{"compound": "(101) surface of α-cristobalite SiO2 with 4.9 Q³ silanols per nm²", "system": "reaction O-Ta(NMe2)2(OH)2* + H2O → O-Ta(NMe2)(OH)3* + HNMe2 (co-reactant's ligand exchange; following O-H* + Ta(NMe2)5 → O-Ta(NMe2)4* + HNMe2 and then O-Ta(NMe2)4* + H2O → O-Ta(NMe2)3(OH)* + HNMe2 and then O-Ta(NMe2)3(OH)* + H2O → O-Ta(NMe2)2(OH)2* + HNMe2; the grafted Ta is bonded to one O and one OH of the surface), 1.63 nm² cell", "method": "transition-state theory on RPBE//r2SCAN+rVV10", "remark": "r2SCAN+rVV10 missed its lab check on barriers", "log10 of the reaction rate per free site (s⁻¹) from the gas phase at 1 Torr and 200 °C": -0.6, "log10 of the reaction rate per free site (s⁻¹) from the gas phase at 1 Torr and 300 °C": -0.2, "log10 of the reaction rate per free site (s⁻¹) from the gas phase at 1 Torr and 400 °C": 0.0, "base-10 log of the elementary-step rate constant, in s⁻¹, from the adsorbed initial state at 100 °C": 7.3, "base-10 log of the elementary-step rate constant, in s⁻¹, from the adsorbed initial state at 200 °C": 8.4}
{"compound": "zinc substituting for silicon near the interface of amorphous SiO2 on amorphous InGaZnO4", "system": "0.5 Å into the amorphous SiO2 from interface 2, at a site bonded to 4 O", "method": "hybrid DFT (HSE06)", "remark": "one site in one model; includes a wider rearrangement of the stack; not converged with the cell's size; this method missed its lab check", "thermodynamic transition level ε(-1/-2) relative to the valence band maximum of amorphous InGaZnO4 [eV]": 1.45, "energy from the -1/-2 transition level up to the amorphous InGaZnO4 CBM [eV]": 1.18, "thermodynamic transition level ε(-1/-2) relative to the valence band maximum of amorphous SiO2 [eV]": 2.57, "energy from the -1/-2 transition level up to the amorphous SiO2 CBM [eV]": 4.90}